First-principles data

When LuOs2 [P63/mmc] is calculated with r2SCAN + Boltzmann transport (remark: this method missed its lab check; the mean free path is too short for Boltzmann transport to be reliable), the electron-phonon resistivity at 295 K along [100] is 116 uOhm cm, the electron-phonon resistivity at 295 K along [001] is 48.2 uOhm cm and the directionally averaged electron-phonon resistivity at 295 K is 78.9 uOhm cm.